1. Ir₄Ta₄LaBa₃ (I4mm): SG4 average volume per atom 25.0 A^3/atom